TaNbV2O10 (Pm), +1.12% shear strain between [010] and [100]
functional: DFT (PBE)
remark: doubtful
mean electron effective mass: 1.75 m_e

monoclinic YLuSi2O7 (C2)
functional: DFT (PBEsol)
bulk modulus: 148 GPa